Relaxed structures from a DFT study of an Al vacancy near the interface of Al2O3 on Al0.25Ga0.75N(0001)

They can include metastable forms and reference structures, such as a clean host or a free molecule. Learned potentials proposed many of the starting structures, and made any amorphous part.

A periodic cell (Al70Ga56H4N75O79, charge -1, net moment 2 μB), relaxed in r2SCAN:
284
Lattice="11.4785 0 0 -0.4415 11.47 0 -0.3357 -0.4538 23.5157" pbc="T T T"
N 3.492 0.887 0.009
N 5.576 3.18 0.025
N 8.719 2.401 0.138
N 2.529 4.002 0.115
N 10.947 4.801 0.099
N 7.842 5.499 0.058
N 0.8 10.093 0.052
N 0.355 1.686 0.181
N 4.712 6.293 0.196
N 6.921 8.595 0.181
N 6.534 0.165 0.302
N 1.738 7.088 0.264
N 10.041 7.849 0.313
N 3.952 9.331 0.251
N 9.113 10.923 0.318
Al 5.175 1.461 0.72
Ga 2.18 2.181 0.715
Ga 10.473 3.012 0.735
Ga 7.347 3.723 0.681
Ga 4.323 4.467 0.76
Ga 1.218 5.261 0.79
Ga 9.569 6.006 0.802
Ga 6.539 6.766 0.781
Al 3.487 7.575 0.841
Ga 0.354 8.354 0.844
Ga 2.566 10.623 0.751
Ga 10.955 11.343 0.796
Al 8.28 0.721 0.867
Ga 8.668 9.093 0.894
Al 5.667 9.839 0.859
N 8.232 0.683 2.739
N 5.171 1.397 2.659
N 2.151 2.172 2.685
N 10.509 2.976 2.683
N 7.39 3.733 2.672
N 4.316 4.494 2.714
N 1.237 5.314 2.735
N 9.604 6.021 2.749
N 6.52 6.801 2.733
N 3.395 7.561 2.726
N 5.658 9.895 2.743
N 2.551 10.668 2.705
N 10.944 11.375 2.736
N 0.389 8.308 2.781
N 8.721 9.092 2.806
Al 6.5 0.187 3.337
Al 3.443 0.931 3.32
Ga 0.358 1.706 3.337
Ga 8.726 2.478 3.338
Ga 5.635 3.197 3.32
Ga 2.544 3.987 3.324
Ga 3.866 9.365 3.347
Ga 10.947 4.756 3.364
Ga 7.83 5.503 3.361
Ga 4.749 6.286 3.353
Al 1.679 7.048 3.372
Ga 10.065 7.81 3.385
Ga 6.95 8.582 3.407
Ga 0.807 10.116 3.384
Ga 9.154 10.896 3.379
N 6.518 0.18 5.235
N 3.409 0.888 5.226
N 0.308 1.734 5.293
N 8.769 2.474 5.275
N 5.639 3.217 5.275
N 2.541 3.992 5.265
N 10.93 4.725 5.302
N 7.811 5.544 5.311
N 4.794 6.317 5.307
N 1.663 7.042 5.267
N 10.033 7.847 5.332
N 3.838 9.387 5.296
N 0.828 10.13 5.322
N 9.163 10.845 5.323
N 6.989 8.564 5.355
Ga 11.386 -0.06 5.918
Ga 8.285 0.692 5.922
Ga 5.17 1.431 5.9
Ga 2.094 2.196 5.892
Al 10.488 2.979 5.95
Ga 7.419 3.728 5.928
Ga 4.312 4.507 5.891
Ga 1.214 5.255 5.946
Ga 9.611 6.025 5.932
Al 6.531 6.806 5.913
Ga 3.425 7.58 5.919
Ga 0.346 8.335 5.94
Al 8.735 9.096 5.936
Ga 5.632 9.871 5.916
Al 2.548 10.634 5.919
N 5.167 1.441 7.85
N 2.329 2.293 7.797
N 10.345 3.052 7.759
N 4.268 4.513 7.833
N 6.531 6.81 7.799
N 8.741 9.107 7.831
N 2.57 10.596 7.823
N 10.921 11.168 7.823
N 8.276 0.713 7.88
N 7.406 3.701 7.878
N 1.244 5.232 7.919
N 9.614 6.042 7.868
N 3.428 7.621 7.872
N 0.351 8.309 7.889
N 5.582 9.874 7.863
Ga 5.614 3.238 8.446
Ga 4.762 6.306 8.421
Ga 6.959 8.616 8.446
Ga 6.507 0.192 8.506
Ga 3.408 0.89 8.531
Al 8.769 2.459 8.466
Al 2.567 4.013 8.5
Ga 10.892 4.683 8.501
Ga 7.847 5.518 8.465
Ga 1.672 7.041 8.517
Ga 10.052 7.803 8.513
Al 3.858 9.37 8.476
Ga 9.161 10.908 8.535
Ga 0.837 10.076 8.575
N 4.758 6.271 10.342
N 8.768 2.455 10.361
N 5.598 3.269 10.387
N 2.639 3.969 10.401
N 7.807 5.534 10.42
N 6.929 8.69 10.382
N 3.85 9.404 10.374
N 6.458 0.195 10.464
N 3.38 0.878 10.486
N 10.864 4.685 10.483
N 1.682 7.011 10.495
N 10.056 7.758 10.464
N 0.85 10.033 10.523
N 9.206 10.879 10.465
N 0.295 1.639 10.797
Ga 7.411 3.708 10.918
Ga 1.21 5.176 10.907
Ga 5.129 1.509 11.032
Al 10.474 2.892 11.049
Al 4.368 4.551 10.995
Ga 6.497 6.856 10.96
Ga 3.482 7.587 10.98
Ga 8.744 9.107 11.002
Al 5.589 9.903 10.998
Ga 8.28 0.682 11.08
Ga 2.045 2.191 11.05
Al 2.548 10.595 11.122
Ga -0.056 -0.157 11.219
Ga 9.541 5.996 11.172
Ga 0.333 8.253 11.156
H 8.255 0.666 12.615
O 1.13 4.966 12.747
O 6.571 7.337 12.732
O 5.317 9.901 12.739
O 7.354 3.401 12.768
O 4.73 4.758 12.759
O 3.847 7.467 12.791
O 9.041 8.962 12.831
O 4.791 2.006 12.868
O 10.389 3.025 12.909
O 2.587 10.782 12.917
O 1.953 2.431 13.034
O 8.99 6.121 13.016
O -0.247 10.667 13.023
O 0.224 7.865 13.058
Al 5.718 3.398 13.631
Al 0.558 3.468 13.634
Al 8.129 7.651 13.553
Al 5.295 8.287 13.699
Al 8.778 2.887 13.772
Al 3.974 6.021 13.815
Al 0.829 6.363 13.789
Al 10.555 9.178 13.946
Al 4.159 10.743 13.852
Al 3.38 2.147 14
Al 1.14 11.133 14.183
O 8.709 1.301 14.631
O -0.381 5.473 14.678
O 2.393 6.156 14.68
O 5.577 0.384 14.833
Al 9.325 5.734 14.798
O 6.945 8.564 14.764
O 4.181 3.534 14.859
O 5.088 6.769 14.927
O 4.222 9.301 14.876
O 3.144 0.664 15.006
O 9.555 7.633 15.006
O 0.459 0.812 15.05
O 6.713 2.919 15.099
O 9.045 3.98 15.092
O 9.48 10.199 15.127
Al 10.183 0.45 15.247
O 0.775 9.651 15.154
Al 7.067 1.094 15.441
O 0.809 3.372 15.395
O 7.515 5.859 15.538
Al 8.003 9.544 15.839
Al 6.495 7.238 16.014
Al 7.514 4.147 16.201
Al -0.143 4.749 16.337
Al 4.532 0.745 16.363
Al 2.338 6.327 16.45
O 7.281 11.016 16.417
Al 0.552 1.939 16.549
Al 4.372 3.86 16.597
Al 4.015 9.019 16.564
O 10.321 1.272 16.783
O 2.505 8.08 16.764
Al 0.994 9.116 16.794
O 9.725 5.718 16.868
Al 9.623 7.493 16.924
O 6.161 1.345 17.049
O 0.753 6.08 16.991
O 7.967 8.189 17.004
O 3.825 2.264 17.135
O 5.944 4.424 17.247
O 5.3 7.943 17.229
O 3.29 5.109 17.304
O 10.811 8.771 17.315
O 3.961 10.653 17.307
O -0.219 3.407 17.558
O 8.492 3.7 17.69
Al 7.172 0.291 17.937
O 1.514 1.328 17.991
Al 9.62 2.382 17.953
O 1.583 9.813 18.374
Al 9.076 5.252 18.575
O 8.494 1.11 18.657
Al 3.264 2.234 18.808
O 9.724 7.151 18.907
Al 5.068 7.581 18.95
Al 10.272 9.19 18.996
Al 1.521 -0.08 19.101
Al 5.892 4.548 19.066
O 5.906 10.709 19.093
O 2.103 3.591 19.21
Al 2.93 5.217 19.246
O 8.682 10.025 19.212
Al 4.089 10.574 19.216
O -0.629 10.913 19.185
Al 0.277 3.365 19.334
O 4.652 5.921 19.32
O 3.752 8.735 19.276
O 1.708 6.567 19.394
O 3.401 0.529 19.471
O 10.566 2.055 19.488
O 4.783 3.193 19.53
O 10.64 4.847 19.51
Al 1.959 8.37 19.535
Al 9.851 0.386 19.562
O 7.527 5.133 19.583
Al -0.165 6.578 19.688
Al 7.109 9.598 19.716
O 6.501 8.005 19.804
O 0.139 8.434 19.96
O 1.582 -0.338 21.019
O 6.707 1.99 21.206
O 0.544 3.524 21.217
O 3.045 5.03 21.176
O 3.99 10.537 21.193
O 9.289 0.526 21.287
O 3.399 2.202 21.425
Al 5.22 2.849 21.417
O 5.791 4.674 21.416
O 2.057 8.599 21.354
Al 3.182 0.378 21.547
O 8.928 3.766 21.463
Al 7.587 5.048 21.518
O 10.829 6.294 21.458
O 7.227 9.675 21.49
O 8.018 6.843 21.603
O 4.824 7.559 21.594
O 10.016 9.198 21.602
Al 0.476 9.52 21.622
Al 10.589 4.47 21.697
Al 8.327 2.036 21.758
Al 2.234 3.552 21.752
Al 4.467 5.812 21.845
Al 6.624 7.991 21.754
Al 3.679 8.927 21.904
Al 9.631 7.46 22.002
Al 8.741 10.393 22.017
H 0.016 1.208 22.675
H 6.221 -0.311 22.792
H 1.368 6.66 22.759

A periodic cell (Al70Ga56H4N75O79, net moment 3 μB), relaxed in r2SCAN:
284
Lattice="11.4785 0 0 -0.4415 11.47 0 -0.3357 -0.4538 23.5157" pbc="T T T"
N 3.491 0.888 0.011
N 5.576 3.18 0.03
N 8.72 2.401 0.144
N 2.529 4.002 0.117
N 10.946 4.8 0.107
N 7.841 5.498 0.062
N 0.799 10.093 0.057
N 0.354 1.686 0.188
N 4.711 6.293 0.201
N 6.92 8.595 0.184
N 6.534 0.165 0.307
N 1.736 7.086 0.269
N 10.039 7.848 0.321
N 3.949 9.33 0.252
N 9.113 10.923 0.325
Al 5.175 1.461 0.72
Ga 2.18 2.181 0.715
Ga 10.472 3.01 0.739
Ga 7.346 3.723 0.681
Ga 4.322 4.467 0.761
Ga 1.218 5.26 0.793
Ga 9.567 6.005 0.804
Ga 6.538 6.766 0.78
Al 3.486 7.576 0.842
Ga 0.353 8.354 0.846
Ga 2.565 10.624 0.752
Ga 10.955 11.342 0.798
Al 8.28 0.722 0.871
Ga 8.665 9.094 0.896
Al 5.665 9.839 0.858
N 8.233 0.685 2.747
N 5.17 1.397 2.663
N 2.151 2.172 2.69
N 10.51 2.975 2.693
N 7.391 3.732 2.679
N 4.315 4.494 2.719
N 1.237 5.312 2.743
N 6.52 6.802 2.735
N 3.395 7.562 2.73
N 5.658 9.896 2.745
N 2.55 10.669 2.71
N 10.945 11.375 2.742
N 9.605 6.021 2.756
N 0.39 8.309 2.787
N 8.721 9.093 2.812
Al 6.499 0.187 3.336
Al 3.443 0.932 3.321
Ga 0.361 1.704 3.336
Ga 8.726 2.478 3.337
Ga 5.634 3.196 3.317
Ga 2.545 3.985 3.325
Ga 4.749 6.286 3.349
Ga 3.866 9.366 3.344
Ga 10.947 4.757 3.362
Ga 7.829 5.505 3.357
Al 1.679 7.049 3.37
Ga 10.065 7.811 3.381
Ga 6.949 8.583 3.404
Ga 0.808 10.117 3.384
Ga 9.156 10.896 3.38
N 6.519 0.181 5.238
N 3.409 0.889 5.232
N 0.313 1.73 5.302
N 8.774 2.476 5.289
N 5.639 3.216 5.277
N 2.541 3.99 5.272
N 10.929 4.721 5.314
N 7.811 5.545 5.312
N 4.795 6.318 5.308
N 1.663 7.042 5.27
N 10.034 7.847 5.333
N 3.839 9.388 5.297
N 0.829 10.13 5.327
N 9.165 10.846 5.33
N 6.989 8.565 5.356
Ga 11.389 -0.065 5.925
Ga 8.284 0.687 5.919
Ga 5.171 1.43 5.897
Ga 2.099 2.194 5.904
Al 10.499 2.971 5.914
Ga 7.414 3.732 5.917
Ga 4.314 4.51 5.885
Ga 1.219 5.258 5.939
Ga 9.608 6.029 5.919
Al 6.531 6.808 5.908
Ga 3.428 7.582 5.912
Ga 0.347 8.335 5.934
Al 8.735 9.095 5.93
Ga 5.633 9.87 5.912
Al 2.55 10.634 5.917
N 2.296 2.288 7.817
N 10.335 3.069 7.771
N 4.274 4.515 7.83
N 6.536 6.81 7.797
N 8.743 9.103 7.83
N 2.572 10.598 7.825
N 10.926 11.198 7.839
N 8.278 0.707 7.885
N 5.168 1.44 7.852
N 7.418 3.702 7.874
N 1.249 5.235 7.922
N 9.615 6.034 7.864
N 3.434 7.624 7.869
N 0.352 8.311 7.888
N 5.585 9.874 7.863
Ga 5.613 3.237 8.438
Ga 4.764 6.308 8.415
Ga 6.959 8.616 8.442
Ga 6.502 0.187 8.504
Ga 3.402 0.897 8.521
Al 8.729 2.444 8.477
Al 2.574 4.007 8.488
Ga 10.912 4.73 8.51
Ga 7.843 5.522 8.464
Ga 1.682 7.052 8.508
Ga 10.056 7.806 8.508
Al 3.861 9.373 8.473
Ga 9.165 10.897 8.527
Ga 0.837 10.081 8.563
N 4.763 6.277 10.337
N 8.765 2.46 10.36
N 5.595 3.269 10.379
N 2.645 3.979 10.395
N 7.81 5.536 10.419
N 6.931 8.693 10.379
N 3.852 9.412 10.373
N 6.46 0.2 10.468
N 3.37 0.883 10.486
N 10.872 4.698 10.482
N 1.692 7.024 10.485
N 10.06 7.761 10.459
N 0.851 10.037 10.521
N 9.206 10.879 10.466
N 0.29 1.653 10.876
Ga 7.396 3.717 10.921
Ga 1.227 5.197 10.9
Ga 5.128 1.511 11.034
Al 4.379 4.562 10.991
Ga 6.499 6.861 10.961
Ga 3.492 7.595 10.98
Ga 8.737 9.098 11.009
Al 5.592 9.904 10.997
Ga 8.275 0.681 11.085
Ga 2.113 2.229 11.081
Al 10.422 2.955 11.068
Al 2.552 10.595 11.126
Ga 9.535 6.012 11.178
Ga 0.338 8.245 11.156
Ga -0.518 11.234 11.24
H 8.288 0.681 12.618
O 1.164 4.991 12.729
O 6.589 7.335 12.73
O 5.332 9.902 12.738
O 7.336 3.376 12.757
O 4.736 4.76 12.753
O 3.865 7.474 12.785
O 9.057 8.95 12.832
O 4.744 2.018 12.857
O 10.387 3.014 12.898
O 2.588 10.782 12.92
O 1.898 2.447 13.015
O 9.002 6.104 13.015
O -0.248 10.676 13.026
O 0.233 7.863 13.056
Al 5.696 3.389 13.633
Al 8.146 7.636 13.562
Al 0.519 3.562 13.678
Al 5.316 8.286 13.703
Al 8.749 2.859 13.774
Al 3.987 6.027 13.809
Al 0.842 6.37 13.795
Al 4.168 10.734 13.845
Al 3.334 2.162 14.005
Al 10.564 9.162 13.972
Al 1.143 11.135 14.205
O 8.696 1.277 14.632
O -0.359 5.358 14.613
O 2.408 6.163 14.667
O 5.554 0.397 14.826
Al 9.34 5.704 14.804
O 6.963 8.556 14.762
O 4.163 3.538 14.853
O 5.102 6.767 14.924
O 4.241 9.301 14.875
O 3.109 0.68 15.009
O 9.61 7.602 14.995
O 0.445 0.798 15.06
O 6.706 2.911 15.087
O 9.036 3.954 15.079
O 0.763 9.636 15.144
O 9.475 10.186 15.134
Al 10.173 0.439 15.265
Al 7.052 1.084 15.446
O 0.86 3.354 15.412
O 7.527 5.851 15.525
Al 7.999 9.542 15.855
Al 6.509 7.229 16.017
Al 7.505 4.14 16.194
Al -0.115 4.74 16.341
Al 4.517 0.753 16.366
Al 2.357 6.347 16.436
O 7.265 11.01 16.422
Al 0.558 1.927 16.559
Al 4.357 3.864 16.596
Al 4.031 9.028 16.567
O 10.315 1.278 16.787
O 9.747 5.696 16.831
O 2.521 8.094 16.753
Al 0.997 9.108 16.793
O 0.742 6.138 16.898
Al 9.65 7.477 16.92
O 6.153 1.347 17.046
O 7.987 8.165 16.988
O 3.816 2.269 17.136
O 5.936 4.426 17.235
O 5.313 7.945 17.227
O 3.273 5.113 17.3
O 10.811 8.778 17.312
O 3.957 10.66 17.305
O -0.208 3.409 17.558
O 8.49 3.703 17.68
Al 7.161 0.296 17.945
O 1.513 1.321 17.996
Al 9.614 2.385 17.957
O 1.577 9.809 18.374
Al 9.079 5.25 18.566
O 8.488 1.112 18.658
Al 3.269 2.236 18.817
O 9.726 7.124 18.877
Al 5.069 7.581 18.95
Al 10.274 9.204 18.988
Al 1.521 -0.083 19.106
Al 5.891 4.548 19.06
O 5.9 10.71 19.098
O 2.104 3.591 19.213
Al 2.926 5.22 19.248
O 8.678 10.023 19.205
Al 4.085 10.571 19.222
O -0.632 10.919 19.188
Al 0.277 3.363 19.341
O 4.649 5.92 19.31
O 3.747 8.731 19.27
O 1.691 6.562 19.366
O 3.4 0.528 19.474
O 10.56 2.059 19.488
O 4.786 3.193 19.528
O 10.643 4.844 19.503
Al 1.951 8.366 19.532
Al 9.847 0.39 19.565
O 7.527 5.131 19.577
Al -0.177 6.576 19.696
Al 7.106 9.603 19.723
O 6.5 8.008 19.805
O 0.125 8.43 19.958
O 1.582 -0.343 21.022
O 6.706 1.989 21.211
O 0.542 3.524 21.221
O 3.04 5.038 21.175
O 3.984 10.532 21.194
O 9.288 0.525 21.29
O 3.399 2.204 21.425
Al 5.221 2.85 21.417
O 5.789 4.675 21.417
O 2.05 8.588 21.35
Al 3.181 0.378 21.549
O 8.926 3.766 21.467
Al 7.585 5.048 21.514
O 10.819 6.29 21.46
O 7.228 9.676 21.495
O 8.016 6.843 21.604
O 4.821 7.557 21.594
O 10.014 9.197 21.611
Al 0.472 9.517 21.626
Al 10.586 4.466 21.706
Al 8.326 2.036 21.762
Al 2.234 3.555 21.752
Al 4.465 5.812 21.849
Al 6.622 7.991 21.755
Al 3.672 8.922 21.905
Al 9.626 7.46 22.011
Al 8.741 10.394 22.024
H 0.013 1.209 22.682
H 6.223 -0.31 22.797
H 1.367 6.658 22.764

A periodic cell (Al70Ga56H4N75O79, charge +1, net moment 4 μB), relaxed in r2SCAN:
284
Lattice="11.4785 0 0 -0.4415 11.47 0 -0.3357 -0.4538 23.5157" pbc="T T T"
N 3.49 0.889 0.013
N 5.575 3.18 0.031
N 8.719 2.403 0.145
N 2.529 4.002 0.118
N 10.943 4.8 0.109
N 7.838 5.5 0.062
N 0.799 10.093 0.06
N 0.353 1.687 0.193
N 4.71 6.294 0.2
N 6.918 8.596 0.184
N 6.532 0.165 0.306
N 1.734 7.087 0.268
N 10.037 7.849 0.323
N 3.948 9.33 0.252
N 9.113 10.924 0.328
Al 5.174 1.461 0.714
Ga 2.18 2.182 0.709
Ga 10.471 3.012 0.734
Ga 7.343 3.725 0.673
Ga 2.565 10.623 0.746
Ga 4.322 4.468 0.755
Ga 1.217 5.261 0.784
Ga 9.564 6.007 0.797
Ga 6.536 6.767 0.775
Al 3.485 7.576 0.837
Ga 0.352 8.353 0.841
Ga 10.954 11.342 0.795
Al 8.277 0.722 0.865
Ga 8.663 9.094 0.892
Al 5.663 9.839 0.853
N 8.23 0.686 2.745
N 5.17 1.397 2.662
N 2.149 2.173 2.694
N 10.509 2.976 2.699
N 7.387 3.735 2.677
N 4.314 4.496 2.717
N 1.235 5.314 2.739
N 6.517 6.804 2.734
N 3.393 7.563 2.728
N 5.656 9.896 2.743
N 2.55 10.668 2.709
N 10.944 11.377 2.747
N 9.601 6.024 2.754
N 0.388 8.309 2.786
N 8.718 9.094 2.811
Al 6.496 0.187 3.329
Al 3.445 0.929 3.31
Ga 0.361 1.704 3.322
Ga 8.717 2.479 3.321
Ga 5.631 3.197 3.306
Ga 2.545 3.99 3.311
Ga 10.946 4.765 3.345
Ga 7.825 5.507 3.346
Ga 4.748 6.289 3.34
Ga 3.866 9.366 3.336
Al 1.678 7.051 3.363
Ga 10.063 7.814 3.37
Ga 6.946 8.583 3.396
Ga 0.809 10.114 3.373
Ga 9.151 10.896 3.368
N 6.518 0.181 5.236
N 3.411 0.887 5.227
N 0.311 1.732 5.319
N 8.765 2.478 5.282
N 5.635 3.217 5.273
N 2.541 3.995 5.266
N 10.926 4.728 5.307
N 7.808 5.547 5.308
N 4.793 6.32 5.304
N 1.662 7.041 5.268
N 10.031 7.849 5.33
N 3.837 9.389 5.295
N 0.829 10.127 5.323
N 9.161 10.846 5.325
N 6.986 8.566 5.353
Ga 11.384 -0.08 5.896
Ga 8.281 0.686 5.908
Ga 5.173 1.43 5.885
Ga 2.114 2.199 5.865
Al 10.486 2.981 5.858
Ga 7.406 3.738 5.901
Ga 4.315 4.515 5.871
Ga 1.218 5.26 5.928
Ga 9.602 6.036 5.905
Al 6.528 6.811 5.899
Ga 3.427 7.583 5.904
Ga 0.345 8.332 5.924
Al 8.73 9.094 5.919
Ga 5.63 9.869 5.903
Al 2.55 10.631 5.91
N 10.278 3.123 7.737
N 5.17 1.443 7.846
N 2.353 2.303 7.793
N 4.278 4.516 7.823
N 6.534 6.812 7.792
N 8.742 9.098 7.826
N 2.567 10.599 7.824
N 10.912 11.153 7.822
N 8.278 0.707 7.882
N 7.415 3.709 7.866
N 1.246 5.229 7.92
N 9.608 6.033 7.857
N 3.431 7.624 7.865
N 0.348 8.304 7.883
N 5.582 9.875 7.859
Ga 5.61 3.24 8.437
Ga 4.765 6.315 8.414
Ga 6.952 8.616 8.442
Ga 6.497 0.181 8.504
Ga 3.424 0.881 8.528
Al 8.683 2.441 8.483
Al 2.589 4.035 8.495
Ga 10.913 4.771 8.523
Ga 7.835 5.529 8.465
Ga 1.685 7.055 8.507
Ga 10.053 7.807 8.509
Al 3.861 9.37 8.471
Ga 9.145 10.883 8.532
Ga 0.845 10.059 8.568
N 4.763 6.278 10.334
N 8.772 2.458 10.355
N 5.595 3.269 10.375
N 2.645 3.979 10.395
N 7.809 5.537 10.417
N 6.93 8.697 10.377
N 3.85 9.414 10.37
N 6.46 0.202 10.466
N 3.365 0.884 10.487
N 10.874 4.696 10.483
N 1.692 7.025 10.48
N 10.059 7.759 10.458
N 0.847 10.037 10.523
N 9.207 10.879 10.468
N 0.288 1.651 10.94
Ga 7.392 3.723 10.925
Ga 1.231 5.202 10.909
Ga 5.131 1.512 11.042
Al 4.385 4.565 10.997
Ga 6.497 6.864 10.967
Ga 3.493 7.597 10.983
Ga 8.733 9.093 11.018
Al 5.589 9.905 11.002
Ga 8.271 0.678 11.092
Ga 2.139 2.239 11.118
Al 10.402 2.974 11.103
Al 2.551 10.591 11.133
Ga 9.529 6.018 11.19
Ga 0.337 8.238 11.165
Ga -0.528 11.205 11.273
H 8.295 0.678 12.623
O 7.332 3.365 12.75
O 1.17 4.996 12.728
O 6.594 7.341 12.73
O 5.328 9.911 12.74
O 4.74 4.761 12.754
O 3.872 7.478 12.783
O 9.062 8.944 12.835
O 4.729 2.02 12.853
O 10.379 3.015 12.912
O 2.582 10.777 12.92
O 1.889 2.455 13.023
O 9.003 6.098 13.018
O -0.25 10.664 13.041
O 0.236 7.856 13.056
Al 5.692 3.383 13.64
Al 8.148 7.633 13.572
Al 0.503 3.592 13.704
Al 5.321 8.295 13.712
Al 8.727 2.853 13.797
Al 3.997 6.033 13.81
Al 0.85 6.371 13.806
Al 4.161 10.742 13.855
Al 3.326 2.16 14.02
Al 10.565 9.146 13.996
Al 1.145 11.124 14.22
O 8.7 1.263 14.631
O -0.35 5.327 14.599
O 2.419 6.161 14.665
O 5.557 0.405 14.826
Al 9.347 5.698 14.815
O 6.97 8.558 14.764
O 4.173 3.529 14.856
O 5.109 6.773 14.923
O 4.244 9.305 14.879
O 3.115 0.665 15.004
O 9.628 7.596 14.992
O 0.452 0.789 15.071
O 6.727 2.907 15.076
O 9.042 3.951 15.088
O 0.759 9.619 15.145
O 9.475 10.181 15.143
Al 10.178 0.434 15.275
O 0.878 3.349 15.424
Al 7.058 1.075 15.454
O 7.533 5.851 15.519
Al 7.998 9.543 15.867
Al 6.516 7.228 16.023
Al 7.507 4.141 16.2
Al 4.525 0.753 16.374
Al -0.107 4.741 16.351
Al 2.367 6.352 16.435
O 7.263 11.01 16.432
Al 0.561 1.926 16.569
Al 4.355 3.863 16.603
Al 4.039 9.031 16.573
O 10.316 1.285 16.789
O 9.756 5.692 16.823
O 2.53 8.096 16.753
Al 0.999 9.097 16.799
O 0.741 6.16 16.864
Al 9.659 7.473 16.928
O 6.158 1.353 17.047
O 7.993 8.157 16.985
O 3.813 2.265 17.133
O 5.937 4.425 17.231
O 5.319 7.945 17.23
O 3.268 5.11 17.299
O 10.81 8.78 17.316
O 3.963 10.663 17.31
O -0.202 3.412 17.564
O 8.492 3.707 17.684
Al 7.16 0.302 17.955
O 1.519 1.323 18.003
Al 9.615 2.389 17.963
O 1.577 9.806 18.375
Al 9.08 5.251 18.572
O 8.49 1.116 18.663
Al 3.262 2.232 18.815
O 9.727 7.113 18.872
Al 5.071 7.581 18.953
Al 10.277 9.214 18.989
Al 1.524 -0.086 19.11
Al 5.89 4.548 19.06
O 5.901 10.714 19.104
O 2.104 3.591 19.218
O 8.68 10.024 19.207
Al 4.087 10.571 19.229
O -0.63 10.924 19.188
Al 0.279 3.363 19.348
Al 2.925 5.219 19.252
O 4.648 5.919 19.308
O 3.748 8.731 19.272
O 1.685 6.561 19.357
O 3.401 0.526 19.478
O 10.562 2.061 19.491
O 4.785 3.191 19.523
O 10.643 4.842 19.51
Al 1.951 8.364 19.533
Al 9.849 0.393 19.57
O 7.525 5.132 19.576
Al -0.178 6.576 19.703
Al 7.108 9.606 19.727
O 6.502 8.011 19.807
O 0.122 8.43 19.959
O 1.582 -0.345 21.024
O 6.705 1.986 21.212
O 0.541 3.523 21.226
O 3.037 5.041 21.176
O 3.985 10.531 21.198
O 9.29 0.527 21.294
O 3.4 2.205 21.427
Al 5.219 2.848 21.409
O 5.787 4.673 21.415
O 2.048 8.584 21.352
Al 3.181 0.378 21.547
O 8.924 3.766 21.468
Al 7.583 5.048 21.509
O 10.819 6.291 21.465
O 7.229 9.677 21.498
O 8.016 6.842 21.605
O 4.822 7.556 21.594
O 10.015 9.198 21.615
Al 0.471 9.516 21.626
Al 10.583 4.466 21.703
Al 8.324 2.036 21.76
Al 2.234 3.555 21.75
Al 4.465 5.812 21.846
Al 6.622 7.991 21.753
Al 3.671 8.92 21.902
Al 9.624 7.461 22.011
Al 8.742 10.395 22.024
H 0.011 1.21 22.686
H 6.222 -0.31 22.796
H 1.366 6.661 22.763
